DFT results

formula; case; functional; remark; center of the conduction-band Y d level relative to the valence band edge [eV]; lower edge of the Y d level in the conduction band relative to the VBM [eV]; Y d-level top in the CB (relative to VBM) [eV]; occupancy of the Y d level in the conduction band [%]; Y contribution to the Y d-derived level in the conduction band [%]
GaN:Y (P63mc, [Y] = 1.2×10²¹ cm⁻³, 2.78% of Ga sites); periodic array of neutral dopants, at the undoped r2SCAN lattice, no spin-orbit coupling; LAK on r2SCAN geometries; not checked against measurements; 5.65; 5.42; 5.96; 0.0; 35